| compound | symmetry | method | volume [Å³/atom] |
|---|---|---|---|
| potassium palladium sulfide (K₂PdS₂) | Cmc2₁ | DFT-PBEsol | 24.3 |